Calculated properties

Y3Fe2Cd (P4/mmm), on the lattice of Y3Fe2Zn by LDA => density of states within about 0.2 eV of the Fermi energy 1.212 states/eV per atom, DOS spin polarization near E_F -27.26 %, largest on-site spin moment 0.292 μB
ordered AlP₀.₅As₀.₂₅Sb₀.₂₅ (R3m, #160), at 8 GPa by r²SCAN (remark: doubtful: the gap is so narrow that the bands may be crossed or inverted) => calculated E_g (direct) 1.234 eV
magnesium bismuth oxide MgBi₂O₆ (P4₂/mnm, #136), +1% biaxial strain in the (001) plane by BEEF-vdW => average volume per atom 13.6 Å^3/atom
intermetallic YIrGa₅ (P4/mmm, #123) by LDA => calculated electronic band gap 0.00 eV